Computed values

crystal & system & theory & remark & core-level W 4f7/2 binding energy (from the Fermi level, calibrated to one measured line) [eV] & core-level W 4f7/2 binding-energy shift (relative to the substrate's own line) [eV] \\
\hline
clean W(110) & surface W atom (bonded to 10 W, and to N of the adsorbate; 0.1 Å above the adsorbate-free surface's top heavy atom; one of 3 alike) beside intact adsorbed N2O, surface coverage 0.88 nm⁻² & PBEsol ΔSCF on r²SCAN+rVV10 geometries & its lab check passed, but had no case like this; at best metastable, as a reacted form is lower & 31.32 & -0.08 \\